trigonal ordered Ge₀.₂₅Si₀.₇₅ (P3m1, no. 156) was studied in GFN1-xTB (tight binding), where its lowest zone-center optical phonon frequency (negative if imaginary) equals 77.02 cm-1.
MgInAlO4 (R3m) was studied in SevenNet-l3i5 (machine-learned potential), where its lowest zone-center optical phonon frequency (negative if imaginary) equals 115.4 cm-1.
Within PET-MAD-S 1.6 (machine-learned potential), rhombohedral MgAl₂As₂ (magnesium aluminum arsenide) (R-3m, no. 166) is found to have a lowest zone-center optical phonon frequency (negative if imaginary) of 83.89 cm-1.
A two-dimensional (2D) nanosheet of titanium disulfide was studied in GFN1-xTB (tight binding), where its lowest zone-center optical phonon frequency (negative if imaginary) equals 196.3 cm-1.
Within PET-OMAD-S (machine-learned potential), Sc5InN6 (C2/m) is found to have a lowest zone-center optical phonon frequency (negative if imaginary) of 126.4 cm-1.
Within rigid-ion Morse (force field), tetragonal ordered Ba₀.₅Sr₀.₅TiO₃ (P4/mmm, no. 123) (-1.5% uniaxial strain along [001]) is found to have a lowest zone-center optical phonon frequency (negative if imaginary) of 118.5 cm-1.
Within SevenNet-l3i5 (machine-learned potential), Li8GeO6 (R-3) is found to have a lowest zone-center optical phonon frequency (negative if imaginary) of 191.3 cm-1.
Mg3ZnO4 (Pm-3m) (+2.25% shear strain between [001] and [110]) was studied in PBEsol, where its lowest zone-center optical phonon frequency (negative if imaginary) equals 181.2 cm-1, its average high-frequency dielectric constant equals 3.716 and its long-wavelength refractive index n∞ averaged over polarisation directions equals 1.928.
Within SevenNet-l3i5+D3(BJ) (machine-learned potential), wurtzite gallium phosphide is found to have a lowest zone-center optical phonon frequency (negative if imaginary) of 80.98 cm-1.
Within LDA, hexagonal MoSSe (P-6m2, no. 187) is found to have a lowest zone-center optical phonon frequency (negative if imaginary) of 32.35 cm-1.
Within MACE-MPA-0 (machine-learned potential), tetragonal Ba₃TaSn₂O₉ (barium tantalum tin oxide) (P4/mmm, no. 123) is found to have a lowest zone-center optical phonon frequency (negative if imaginary) of -38.22 cm-1.
Within PET-MAD-S 1.6 (machine-learned potential), rhombohedral Sn₅ZnSe₆ (tin zinc selenide) (R3, no. 146) is found to have a lowest zone-center optical phonon frequency (negative if imaginary) of -58.16 cm-1.
SnSi9 (Imm2) was studied in PET-OMat-S (machine-learned potential), where its lowest zone-center optical phonon frequency (negative if imaginary) equals 76.10 cm-1.
Within MACE-MPA-0 (machine-learned potential), tetragonal barium aluminum tantalate (P4/mmm, no. 123) is found to have a lowest zone-center optical phonon frequency (negative if imaginary) of 56.82 cm-1.
hexagonal titanium aluminide (P-6m2, no. 187) (+1% biaxial strain in the (0001) plane) was studied in PET-OMat-S (machine-learned potential), where its lowest zone-center optical phonon frequency (negative if imaginary) equals 180.2 cm-1.
Within MACE-MPA-0 (machine-learned potential), cubic HgS₂ (mercury sulfide) (Pa-3, no. 205) is found to have a lowest zone-center optical phonon frequency (negative if imaginary) of 26.26 cm-1.